First-principles data

According to hybrid DFT (HSE06), MgS (space group P6₃mc) has a computed least direct gap of 4.53 eV and a computed band gap with spin-orbit coupling of 4.51 eV.
According to r²SCAN+U, KLi₂CeBr₆ (space group R3) has a computed least direct gap of 2.14 eV.